With r2SCAN meta-GGA, we obtain for KBi2SbO6 (space group R3) a max. k_t² of 37.6 %, a max. longitudinal piezoelectric d coefficient of 32.7 pC/N, a maximum longitudinal piezoelectric stress coefficient of 2.15 C m⁻², a maximum longitudinal piezoelectric voltage coefficient of 167.4 mV m/N, a d_h of 35.9 pC/N and a maximum shear piezoelectric coefficient over all crystal orientations of 28.3 pC/N.
With r2SCAN meta-GGA, we obtain for CaMg2GaN3 (space group Cm, monoclinic) a max. k_t² of 6.9 %, a max. longitudinal piezoelectric d coefficient of 9.0 pC/N, a maximum longitudinal piezoelectric stress coefficient of 1.39 C m⁻², a maximum longitudinal piezoelectric voltage coefficient of 61.8 mV m/N, a d_h of 14.9 pC/N and a maximum shear piezoelectric coefficient over all crystal orientations of 17.9 pC/N.
Calculations on Ca2MgPN (space group Ima2, orthorhombic) with r2SCAN meta-GGA yield a max. k_t² of 2.4 %, a max. longitudinal piezoelectric d coefficient of 6.8 pC/N, a maximum longitudinal piezoelectric stress coefficient of 0.86 C m⁻², a maximum longitudinal piezoelectric voltage coefficient of 29.1 mV m/N, a d_h of 5.2 pC/N and a maximum shear piezoelectric coefficient over all crystal orientations of 7.4 pC/N.